{"formula": "α-tungsten(VI) oxide", "sg": "P4/ncc", "case": "(1 0 0) surface, film 5.3 angstroms in thickness", "xc": "PBE", "E_vac − E_CBM [eV]": 5.70, "lab value": "WO3 (P21/c): electron affinity = 6.4 eV"}